Simulation summary

* EuIr₂As₂ (No. 129), (001) surface plane: RPBE adsorption energy of CH3 by RPBE 0.50 eV, adsorption energy of C by RPBE 2.83 eV, adsorption energy of C less that of CH3 by RPBE 2.33 eV